First-principles data

ZnSbAs (P41212), temperature: 600, bands: hse06, carriers: electrons, doping: 19 by AMSET without the carriers' screening of phonons (r2SCAN's bands fitted to HSE06's, with spin-orbit coupling) → Fröhlich scattering rate for electrons in the pristine material at 600 K 10.3 per ps, Seebeck coefficient calculated with AMSET at 600 K and an electron concentration of 10¹⁹ cm⁻³ -240 μV/K